[r2SCAN] triclinic V2WSiGe5 (space group P1), uniaxially strained by -1.2% along [010]: density of states within about 0.2 eV of the Fermi level = 0.451 states/eV per atom, energy relative to the unstrained cell = 1.908 meV/atom, uniaxial stress, positive in tension = -3.482 GPa
[PBEsol] tetragonal lead zirconium titanium oxide Pb3ZrTi2O9 (space group P4/mmm), at 3 GPa: volume = 12.6 Å³/atom
[r2SCAN+rVV10] monoclinic SrCaSCl2 (space group P2/m): volume = 27.5 Å³/atom
[MACE-MPA-0 (machine-learned potential)] rhombohedral HfZr7C4O (space group R3m): formation energy = -1.02 eV/atom